According to r2SCAN, monoclinic AgO₆ReSr₂ (#14) has a volume per atom of 14.0 A^3/atom.
According to HSE06, on the structure from r²SCAN+rVV10, trigonal As₂Mg₂Sr (#164) has a high-frequency dielectric constant (HSE06) of 7.49.
At the r²SCAN+rVV10 level, rhombohedral CuGe₂O₇P (#146) shows a formation energy from the elements of -1.72 eV/atom.
At the r²SCAN+rVV10 level, tetragonal LaN₂Tc (#123) shows a volumetric mass density of 7.91 g/cm3, an E_hull (compound itself excluded from the hull) of -63 meV atom⁻¹, an E_coh of 6.23 eV/atom and a DOS at EF of 0.33 per eV per atom.
At the r²SCAN+rVV10 level, CuSe2Br (P21/c) shows a conduction-band density of states effective mass of 1.29 m0, a lightest principal electron mass of 0.70 m0, an effective electron mass mn* in the direction of largest mass of 3.72 m0, an interband spacing to the next-higher band at the electron band edge of 0.50 eV, a m*_DOS,h of 3.14 m0 and a lowest hole effective mass in any crystal direction of 0.91 m0.
According to r2SCAN, rhombohedral Sb₂Se₃TeTl₂ (#160) has a net spin moment of 0.00 μB per atom.
At the r2SCAN level, monoclinic B₄Ni₅Pr₂ (#12) shows a volumetric mass density of 7.50 g/cm3, an E_hull (compound itself excluded from the hull) of -1 meV atom⁻¹ and a DOS at EF of 0.46 per eV per atom.
At the r2SCAN level, hexagonal CCdFO₃Rb (#187) shows a volumetric mass density of 4.50 g/cm3, an E_hull (compound itself excluded from the hull) of 43 meV atom⁻¹ and an E_coh of 4.58 eV/atom.
At the Boltzmann equation in PET-MAD (on a structure that the potential relaxed and DFT didn't) level, Bi2Te2S (R3m) (temperature: 300) shows an average lattice thermal conductivity at 300 K from the Boltzmann transport equation with a machine-learned potential of 1.20 W/(m·K), a BTE-calculated κ_latt in the direction of easiest heat flow at 300 K (ML interatomic potential) of 1.60 W/(m·K), a smallest principal value of the MLIP-based BTE lattice thermal conductivity tensor at 300 K of 0.50 W/(m·K), a ratio of largest to smallest principal lattice thermal conductivity at 300 K from the phonon Boltzmann equation with a machine-learnt potential of 3.56, a mean phonon thermal conductivity κph at 300 K for isotopically pure material (Boltzmann transport, machine-learned force field) of 1.20 W/(m·K) and a mode-averaged relative phonon linewidth ⟨Γ/ω⟩ (MLFF + BTE, 300 K) of 4.2 %.
According to BEEF-vdW, zircon-type GeO₄Th (compare: mixture) has an E_f (BEEF-vdW) of -2.793 eV/atom, a σ(ΔEf) over the BEEF-vdW ensemble of 0.249 eV/atom, a spread in the energy relative to the mixture of competing phases of 39 meV atom⁻¹ and a share of ensemble functionals that energetically favor it over the mixture of competing phases of 92 %.
According to r2SCAN, hexagonal Rh₃Te₂Tl (#191) (remark: the magnetic order is undecided) has a net spin moment of 0.10 μB per atom.
According to PBEsol, cubic CdNaSb (#216) has a constant-volume pressure rise per kelvin at 300 K from DFT-PBEsol of 2.21 MPa/K and an adiabatic temperature rise per unit pressure at 300 K (PBEsol) of 12.6 K/GPa.
At the r2SCAN level, LuZnSi (P-6m2) shows a minimum over directions of the r2SCAN phonon-limited resistivity ρ at 300 K of 17.01 μΩ-cm, a ρ_max/ρ_min over crystal directions in r2SCAN of 1.94, a ρph(77 K) from Ziman's formula with r2SCAN of 3.56 μΩ-cm, a temperature coefficient of resistivity (TCR) due to electron-phonon scattering at 300 K, calculated with r2SCAN of 0.36 % per K, a τ_Drude (300 K, r2SCAN) of 10.0 fs and a plasma energy ħω_p (r2SCAN) of 4.92 eV.
According to r²SCAN+rVV10, tetragonal BeCs₂I₅Rb (#140) has a volume per atom of 43.4 A^3/atom.
According to HSE06, orthorhombic GePbSe₄Sr (#40) has a calculated smallest valence-to-conduction band separation at the same k-point of 2.35 eV.
At the PBEsol level, CHf₂S MAX phase shows a temperature coefficient of resistivity (TCR) due to electron-phonon scattering at 300 K of 0.42 % per K.